DFT results

ZnMnSe2 in R3m / r2SCAN meta-GGA / asymptotic Curie temperature: -485 K
K3Ca2OsO6 in #12 / r2SCAN meta-GGA / asymptotic Curie temperature: -40 K